According to r2SCAN+rVV10, AgInTe2 (silver indium ditelluride) in Pmc21, no. 26 has a net magnetization of 0.00 μB per atom.